## YAl3N4 (space group No. 8), magnesium dopant on an yttrium site (Mg_Y), chemically ordered alloy
DD-RSH-CAM results
distance from the Mg atom to its nearest neighbour, N (charge +1): 1.96 Å
displacement of the Mg atom from the lattice site (charge +1): 0.43 Å
distance from the Mg atom to its nearest neighbour, N (charge 0): 2.02 Å
displacement of the Mg atom from the lattice site (charge 0): 0.18 Å
distance from the Mg atom to its nearest neighbour, N (charge -1): 2.00 Å
displacement of the Mg atom from the lattice site (charge -1): 0.03 Å